The S_Se^0 defect in tetragonal Ga2SSe2 in I41md (50-atom cell, chemical potentials of the pure elements) was studied in LDA (remark: doubtful: it includes the strain energy of another functional's geometry), where its energy of formation equals -0.36 eV.